compound	space group	theory	result
MgZn5S4Se2	#156	evGW0@PBEsol	calculated lowest direct bandgap 2.880 eV
Lu8O8H7F	R3m	PBEsol	average volume per atom 11.6 Å³ per atom